Computed values

Q: What does r2SCAN+rVV10 give for TiNb₂Mo₅ (space group I4/mmm, no. 139) (remark: doubtful: it includes the strain energy of another functional's geometry)?
A: The energy of mixing from Ti3Mo5 and Nb3Mo5 in the Im-3m structure is -6.089 meV/atom.